Calculated properties

At the PBEsol level, hcp Cd shows a unit cell dimension a of 2.993 Å, a length of lattice vector c of 5.286 Å, a calculated density of 9.103 g/cm3, an average nearest-neighbor distance of 2.993 Å and a smallest interatomic separation of 2.993 Å. Experimentally, it has a = 2.973, c = 5.618 Å (hcp, 300 K) and a density of 8650 kg/m³ (hcp, 293 K).

According to PBE, monoclinic TiTaGe2Si2 [C2] has a unit cell dimension a of 4.934 Å, a lattice parameter b of 8.520 Å, a length of lattice vector c of 5.022 Å, a calculated density of 7.755 g/cm3, an average nearest-neighbor distance of 2.598 Å and a lattice angle β of the conventional cell of 119.2 deg.

According to PBEsol, Sn substituting for Ga (site 1 of 3) in In2Ga3AsN4 [P1] (1 in 9) has a unit cell dimension a of 4.992 Å, a lattice parameter b of 5.983 Å, a length of lattice vector c of 6.059 Å, a mean distance between the dopant and its 3 nearest neighbours of 2.133 Å and a change in average atomic volume of 2.566 %.

At the PBEsol level, a Cl-on-S substitution (next to 4 Cd) in rhombohedral Cd3ZnS2Se2 [R3m] (x_Cl = 12.5%) shows a unit cell dimension a of 4.156 Å, a length of lattice vector c of 40.91 Å, a mean distance between the dopant and its 4 nearest neighbours of 2.739 Å and a change in average atomic volume of 1.954 %.

According to PBEsol, normal spinel Mg2SnO4 has a unit cell dimension a of 8.580 Å, a calculated density of 4.864 g/cm3, an average nearest-neighbor distance of 2.006 Å and a mean bond length at the Sn site for 4-fold coordination of 1.976 Å. Experiment gives it a = 8.6 Å (H1_1 (spinel type), diffraction) and a density of 4.74 g/cm³.

At the PBEsol level, a Br-on-Cl substitution in rhombohedral CsLaAsCl [R3m] (substituted fraction x = 1/7) shows a unit cell dimension a of 4.449 Å, a length of lattice vector c of 24.49 Å, a mean distance between the dopant and its 3 nearest neighbours of 3.236 Å and a change in average atomic volume of 0.837 %.

According to PBEsol, a (001)-oriented slab of Cu (around 14 Å in thickness) has a unit cell dimension a of 2.516 Å, an average nearest-neighbor distance of 2.502 Å and a thickness t measured between outermost atomic centres of 12.46 Å.

At the PBE level, orthorhombic Ga6P5As [Pmm2] shows a unit cell dimension a of 3.923 Å, a lattice parameter b of 11.77 Å and a length of lattice vector c of 5.534 Å.

According to PBE, orthorhombic LiB4Ge [Pmmm] has a unit cell dimension a of 3.053 Å, a lattice parameter b of 3.627 Å and a length of lattice vector c of 5.167 Å.

At the PBEsol level, a Si-on-Al substitution (4-fold site) in rhombohedral MgAl2O4 [R3m] (substituted fraction x = 1/8) shows a unit cell dimension a of 5.679 Å, a length of lattice vector c of 14.54 Å, a mean distance between the dopant and its 4 nearest neighbours of 1.934 Å and a change in average atomic volume of 2.290 %.

At the PBEsol level, a Zn-on-Li substitution in cubic LiAg3I4 [P-43m] (substituted fraction x = 1/4) shows a unit cell dimension a of 6.440 Å, a mean distance between the dopant and its 4 nearest neighbours of 2.828 Å and a change in average atomic volume of 0.945 %.

According to PBEsol, tetragonal PtNiAl2 [P4/mmm] has a unit cell dimension a of 2.970 Å, a length of lattice vector c of 5.909 Å, a calculated density of 9.803 g/cm3, an average nearest-neighbor distance of 2.537 Å and a smallest interatomic separation of 2.504 Å.